Calculated properties

| Formula | Space group | System | Method | Lattice thermal conductivity within one 100 nm grain (a) [W/(m K)] | Lattice thermal conductivity within one 100 nm grain (b) [W/(m K)] | Lattice thermal conductivity within one 100 nm grain (c) [W/(m K)] |
|---|---|---|---|---|---|---|
| orthorhombic ZnBaTe2O7 | Ama2 | absolute temperature 300 K | DFT (r2SCAN) | 3.7 | 1.1 | 2.5 |